Simulation summary

## Si2CGe in R3m, (11-20) surface, 8.4 Å film
DFT (PBEsol) results
D(E) averaged from about 0.2 eV below to about 0.2 eV above EF: 0.293 states/eV per atom

## (010) SnSiO4 surface in Cmmm, 9.7 Å film
PBE0@PBE results
calculated minimum vertical band gap: 3.896 eV